Simulation summary

bare Cu(111) slab, (tert-butylimido)tris(dimethylamido)tantalum adsorbed on a full inhibitor layer of aniline (bound by aniline → C6H6N* + ½ H2; 5.4 per nm²), less one molecule per cell,, 1.48 nm² cell
functional: r2SCAN+rVV10
remark: not checked against measurements
molecular adsorption energy (negative if bound): -0.70 eV

bare TiN(100), bis(acetylacetonato)dicarbonylruthenium adsorbed on a full inhibitor layer of bis(dimethylamino)dimethylsilane (bound by SiMe2(NMe2)2 → SiC4H12N* + C2H6N*; 1.1 per nm²), 1.78 nm² cell
functional: optB88-vdW//r2SCAN+rVV10
remark: not checked against measurements
molecular adsorption energy (negative if bound): -1.21 eV

bare W(110) slab, dicarbonyl(methylcyclopentadienyl)(nitrosyl)molybdenum adsorbed on a full inhibitor layer of butanethiol (bound by BuSH → C4H9S* + ½ H2; 6.1 per nm²), 1.48 nm² cell
functional: r2SCAN+rVV10
remark: not checked against measurements
molecular adsorption energy (negative if bound): -0.43 eV

amorphous HfO2 with 6.7×10¹⁴ OH/cm², HfCl4 adsorbed on a full inhibitor layer of butyl(dimethylamino)dimethylsilane (bound by SiMe2(nBu)(NMe2) + H* → SiC6H15* + C2H7N; 2.5 per nm²), 1.19 nm² cell
functional: rev-vdW-DF2//r2SCAN+rVV10
remark: not checked against measurements; one patch of a glass that a learned potential made
molecular adsorption energy (negative if bound): -0.46 eV

amorphous SiO2 with 4.1 OH per nm², HfCl4 adsorbed on a full inhibitor layer of (tert-butyl)(dimethylamino)dimethylsilane (bound by SiMe2(tBu)(NMe2) + H* → SiC6H15* + C2H7N; 2.1 per nm²), less one molecule per cell,, 1.45 nm² cell
functional: optB88-vdW//r2SCAN+rVV10
remark: not checked against measurements; one patch of a glass that a learned potential made; the slab has a lower form
molecular adsorption energy (negative if bound): -1.19 eV

disordered RuO2 layer on Ru(0001), with 3.8 OH per nm² (a model of ruthenium's native oxide), carrying the product of O-H* + RuO4 → O-RuO3(OH)*, H2 adsorbed, 1.57 nm² cell
functional: optB88-vdW//r2SCAN+rVV10
remark: not checked against measurements; its electronic state is in doubt; one patch of a glass that a learned potential made; the reference surface relaxed to a lower form
molecular adsorption energy (negative if bound): 0.01 eV

0.50 ML O/Mo(110) in the (2×1) phase (3-fold hollow sites), tetrakis(dimethylamido)hafnium adsorbed on a full inhibitor layer of butanethiol (bound by BuSH → C4H9S* + ½ H2; 5.0 per nm²), 1.82 nm² cell
functional: rev-vdW-DF2//r2SCAN+rVV10
remark: not checked against measurements
molecular adsorption energy (negative if bound): -0.60 eV

amorphous Al2O3 with 7.2×10¹⁴ OH/cm², MoCl5 adsorbed on a full inhibitor layer of isopropanol (bound by iPrOH + OH* → C3H7O* + H2O; 3.6 per nm²), 1.11 nm² cell
functional: rev-vdW-DF2//r2SCAN+rVV10
remark: not checked against measurements; one patch of a glass that a learned potential made; the slab has a lower form
molecular adsorption energy (negative if bound): -0.37 eV

bare Ru(0001), H2 adsorbed on a full inhibitor layer of butanoic acid (bound by nPrCOOH → C4H7O2* + ½ H2; 6.3 per nm²), 1.57 nm² cell
functional: RPBE//r2SCAN+rVV10
remark: r2SCAN+rVV10 missed its lab check on layers' densities and losses
molecular adsorption energy (negative if bound): 0.10 eV

bare Pt(111), (ethylcyclopentadienyl)(pyrrolyl)ruthenium adsorbed, 1.07 nm² cell
functional: RPBE//r2SCAN+rVV10
remark: not checked against measurements; a lower, reacted state exists; its electronic state is in doubt
molecular adsorption energy (negative if bound): -0.19 eV

β-Si3N4(0001) with 6.0 OH and 6.0 NH per nm², carrying the product of O-H* + Ru(EtCp)(NC4H4) → O-Ru(EtCp)* + pyrrole, H2 adsorbed, 1.50 nm² cell
functional: r2SCAN+rVV10
remark: not checked against measurements; the slab has a lower form
molecular adsorption energy (negative if bound): -0.62 eV